crystal & symmetry & expt. & theory & theoretical band gap [eV] \\
\hline
Sc2S3 (discandium trisulfide) & No. 70 & band gap 2.8 eV & HSE06 hybrid DFT & 1.99 \\
In2Mg3Pt3 & No. 193 & - & r2SCAN meta-GGA & 0.00 \\
Ag4MgSc5 & No. 123 & - & r2SCAN meta-GGA & 0.00 \\
ScSiZr & No. 189 & - & r2SCAN meta-GGA & 0.00 \\